Computed values

Compound; Space group; System; Theory; Remark; ΔEf [eV per atom]
Sb5Se8; F-43m; -; r²SCAN+D4+SOC; doubtful: it includes the strain energy of another functional's geometry; -0.18
AuIn6Bi2; P2/m; -; LDA; doubtful: it includes the strain energy of another functional's geometry; 0.00
Cs₄Rb₄ZnHgBi₄; C2/m; -; LDA; doubtful: it includes the strain energy of another functional's geometry; -0.40
ZnCd₅SnO₈; Immm; -; r²SCAN; -; -1.40
Mg2TiSiN4; Pmn21; -; LDA; doubtful: it includes the strain energy of another functional's geometry; -1.45
Mg₃LaY₂Ag₃; Amm2; -; LAK; doubtful: it includes the strain energy of another functional's geometry; -0.19
YNiZnSi₂; I4̄m2; -; r²SCAN; -; -0.69
Pd₄AuSn; C2/m; -; r²SCAN-L; doubtful: it includes the strain energy of another functional's geometry; -0.31
Nb₅CrW₄; Cm; -; MACE-MPA-0 (machine-learned potential); -; -0.02
KLi₂LuSb₂; P3̄m1; -; LDA; doubtful: it includes the strain energy of another functional's geometry; -0.74
BaPdNiGa; R3m; -; LDA; doubtful: it includes the strain energy of another functional's geometry; -0.46
BaCaMg2P2H2; Imma; -; GGA-PBEsol; -; -0.80
Co₂Pt₂Cu₅; Imm2; -; vdW-DF-C09; doubtful: it includes the strain energy of another functional's geometry; 0.02
BiInS3; Pnma; -; r²SCAN; -; -0.62
Pb₂CdS₂Se; P1; -; r²SCAN; -; -0.68
Mg8Au3Bi2; Cmmm; -; r²SCAN; -; -0.42
Ag₄Fe₂Sn₂Se₇S; Pm; -; r²SCAN; "not the ground state; doubtful: it includes the strain energy of another functional's geometry"; -0.31
3R-ScAgO₂; -; -; HSE; -; -2.40
Sc₃Fe₂RuSi₃; Amm2; -; r²SCAN; doubtful: it relaxed to a cell whose proportions differ from the given one's by over 8%; -0.69
SrCaSi4; I-4m2; -; GGA-PBEsol; -; -0.43
Zr₆C₃N; C2; -; PET-OMat-S (machine-learned potential); -; -0.97
GeAsF₅; P1; -; rev-vdW-DF2; -; -2.15
HfZrTi₂S₈; C2/m; nanosheet, thickness 1 layer; r²SCAN+D3(BJ); -; -1.63
Sc6IrCo5; Cmmm; -; SevenNet-0 (machine-learned potential); -; -0.52
Sc₂Ag₂C; R3̄m; -; r²SCAN+rVV10; -; -0.38
ZrO; C2/m; -; MACE-MPA-0 (machine-learned potential); -; -2.55
Ag₂Zn₂AlGaSe₆; P1; -; BEEF-vdW; -; -0.58
NaScGe2O6; C2/c; -; BEEF-vdW; doubtful: it includes the strain energy of another functional's geometry; -2.26
Pu₄AsP₃; Pm3̄m; -; r²SCAN; -; -1.54
tetragonal perovskite CsSrCl₃; -; -; HSE; -; -2.47
CrWTiHf₂N₅; Imm2; -; GGA-PBEsol; -; -1.31
Li2Hf3ZrN6; Cm; -; RPA@r²SCAN; -; -1.59